Calculated properties

* TiN (Fm3̄m), uniaxial tension along [100] superimposed on a constant hydrostatic pressure of 8 GPa, other stress components relaxed, stress and strain relative to the hydrostatic state: r2SCAN (remark: past the first instability in r2SCAN) interatomic distance of the most elongated Ti-N neighbor pair at 10% strain in tension 2.308 Å, interatomic distance of the most elongated Ti-N neighbor pair at 12.5% strain in tension 2.360 Å, interatomic distance of the most elongated Ti-N neighbor pair at 15% strain in tension 2.412 Å, interatomic distance of the most elongated Ti-N neighbor pair at 17.5% strain in tension 2.465 Å, interatomic distance of the most elongated Ti-N neighbor pair at 20% strain in tension 2.517 Å